DFT results

Calculations on Ba3ScAl2O8 (C2/m) with r2SCAN meta-GGA yield a CBM effective mass of 2.80 mₑ.
Calculations on HfHSeBr (R3m) with r2SCAN+rVV10 yield an electron DOS mass m_de of 3.0 mₑ, a conduction band effective density of states N_c at 300 K of 1.3e+20 cm⁻³, a CB1–CB2 separation of 0.43 eV, a m_h of 0.73 mₑ, a DOS effective mass m*_DOS (holes) of 3.2 mₑ and a N_V (300 K) of 1.4e+20 cm⁻³.
Calculations on CrPd4CuGa2 (P4/mmm) with r2SCAN meta-GGA yield a ΔE_f of -0.45 eV atom⁻¹.
With r2SCAN+rVV10, we obtain for scandium(III) iodate (Sc(IO3)3) (R-3) a m* of holes parallel to the (001) plane of 8.1 mₑ and an effective hole mass along the crystallographic c axis of 6.3 mₑ.
Calculations on beta-Tl2UO2(TeO3)2 with r2SCAN+rVV10 yield a hole effective mass along a of 2.2 mₑ, a hole mass along the b-axis of 2.9 mₑ and a hole effective mass perpendicular to the ab plane of 9.7 mₑ.
Calculations on C8H20AuClN4O2 (C2/c) with HSE06 hybrid DFT yield a theoretical bandgap of 4.84 eV.
Calculations on Sr5Ga6O14 (P2_1/c) with r2SCAN meta-GGA yield an elastic modulus c44 of 38.4 GPa, an elastic modulus c55 of 18.4 GPa, an elastic modulus c66 of 52.3 GPa, an elastic modulus c15 of 4.7 GPa, an elastic modulus c25 of 6.2 GPa and an elastic modulus c35 of 15.3 GPa.
Calculations on BaCoSb2 (Cmcm) with r2SCAN+rVV10 yield a resistivity × MFP, worst axis of 40.0 ×10⁻¹⁶ Ω m².
With HSE06 hybrid DFT, we obtain for Rb3Li2VF9 (C2/m) a maximum absolute site-projected moment within V spheres of 0.78 Bohr magnetons.
Calculations on Zr3RuRh2Ga3 (P-62m) with r2SCAN meta-GGA yield a real permittivity ε′ at 633 nm of 15 and an imaginary part of the dielectric function at 633 nm of 16.
Calculations on scheelite-type NaTcO4 (I41/a) with r2SCAN meta-GGA yield a band-gap shift per unit pressure of -70.7 meV/GPa, a theoretical change in band gap per unit volumetric strain of 2.27 eV, a theoretical volume deformation potential of the minimum direct band gap of 2.27 eV and a bulk modulus (K) of 32.1 GPa.
With r2SCAN meta-GGA, we obtain for hexagonal Laves phase PrOs2 a bulk modulus of 204 GPa.